{"compound": "MgZr₃PdPt₂Al₂", "space_group": "Amm2, no. 38", "system": "(010) face, MgZrPd termination above Al", "method": "r2SCAN", "vacuum work function [eV]": 4.04}
{"compound": "L12 ScIr₃", "space_group": "Pm3̄m, no. 221", "system": "(110) face, ScIr termination above 2 Ir", "method": "r2SCAN", "vacuum work function [eV]": 3.78}